BSeCl (space group #38), -1% axial strain in the [010] direction
functional: HSE06+D3
distance from Se to its farthest first-shell neighbor: 1.960 angstrom
avg. transverse strain ε$_{T}$: 0.048 %

GaAl$_{4}$P$_{2}$As$_{3}$ (space group #119)
functional: PBEsol
direction-averaged hole mass m$_{h}$ (harmonic mean): 0.249 m0
arithmetic mean of the Voigt and Reuss shear moduli: 42.86 GPa
VRH-averaged elastic modulus E: 108.5 GPa
elastic stiffness c11: 143.0 GPa
elastic stiffness c12: 31.07 GPa